Calculated properties

DFT (PBE) predicts that MoReTe4 (P-6m2) (under 2 GPa) (remark: doubtful) has a largest atomic spin magnetic moment of 0.562 μB.
r2SCAN meta-GGA gives SrFe2HfO6 (R3) (ε_biax = +3% in the (0001) plane) a largest atomic spin magnetic moment of 3.987 μB and a direction-averaged in-plane stress σip (positive for tension) of 9.742 GPa.
B3LYP predicts that K2SrNiN6O12 (Fm-3) has a largest atomic spin magnetic moment of 1.525 μB.
DFT (PBE) predicts that Ta4FeTe4Se4 (F-43m) (remark: not the ground state) has a largest atomic spin magnetic moment of 3.033 μB.
PBE+U gives K2CoGaF7 (Imma) a largest atomic spin magnetic moment of 2.810 μB.
DFT (PBEsol) gives Na2Mn2PAs (P4mm) (collinear AFM, moments changing sign from one (100) plane to the next) a largest atomic spin magnetic moment of 3.123 μB and a total energy relative to the ferromagnetically initialized calculation of -115.8 meV per Mn atom.
r2SCAN meta-GGA gives CsK2Cr2F9 (P-62c) a largest atomic spin magnetic moment of 2.840 μB.
DFT (PBEsol) gives CsFeS2 (Immm) (ε_biax = +3% in the (001) plane) a largest atomic spin magnetic moment of 2.837 μB.
DFT (PBE) gives Y3Co6Sb5 (Pmmn) a largest atomic spin magnetic moment of 1.240 μB.
optB88-vdW predicts that V4AlTe8 (F-43m) (on the lattice of Nb4AlTe8) has a largest atomic spin magnetic moment of 2.047 μB.
AM05 predicts that VTaO4 (P-4m2) has a largest atomic spin magnetic moment of 1.838 μB.
SCAN predicts that TiYSc2O6 (R32) has a largest atomic spin magnetic moment of 0.832 μB.
PBEsol+U gives Cs4CdNi3F12 (R-3m) a largest atomic spin magnetic moment of 1.822 μB.
DFT (PBEsol) gives MnSe (Cmc2_1) a largest atomic spin magnetic moment of 3.924 μB.
r2SCAN meta-GGA predicts that NiNbO4 (P2/c) has a largest atomic spin magnetic moment of 0.890 μB.
PBE+U predicts that CaMn2B2O7 (R32) has a largest atomic spin magnetic moment of 4.060 μB.
r2SCAN meta-GGA gives Sr2La2V4O11 (P1) a largest atomic spin magnetic moment of 1.760 μB.
DFT (PBEsol) gives MnFeCo3Ni3 (P-4m2) (ε_biax = -3% in the (001) plane) a largest atomic spin magnetic moment of 2.710 μB, a ΔE vs. the undeformed cell of 17.26 meV atom⁻¹ and a direction-averaged in-plane stress σip (positive for tension) of -9.145 GPa.
HSEsol predicts that 1T-CrS2 has a largest atomic spin magnetic moment of 2.689 μB.
PBE0 predicts that CrVO3 (R32) has a largest atomic spin magnetic moment of 2.840 μB.
r2SCAN meta-GGA gives Zn2Mn3O8 (C2/m) a largest atomic spin magnetic moment of 2.950 μB.
DFT (PBEsol) predicts that cubic PbVO3 (Pm-3m) (remark: doubtful) has a largest atomic spin magnetic moment of 0.317 μB.
DFT-LDA gives CdMn2SiO6 (P-3m1) (remark: not the ground state) a largest atomic spin magnetic moment of 3.807 μB.
PBE+U gives Ag3V2SbO6 (C2/m) a largest atomic spin magnetic moment of 1.850 μB.